Within r2SCAN, CaPb2GeS4 (R-3m) is found to have a formation enthalpy of -0.95 eV per atom. Within r2SCAN, Cu2In (No. 227) is found to have a r2SCAN logarithmically averaged phonon energy ħω_log of 11.7 meV and a twice the first moment of the Eliashberg function α²F(ω) in r2SCAN of 51 meV². K3O2Tl (No. 45) was studied in BEEF-vdW, where its magnetic moment equals 0.00 Bohr magnetons per atom. HgP2Pb2 (No. 164) was studied in r2SCAN+rVV10, where its V/N equals 30.6 A^3/atom.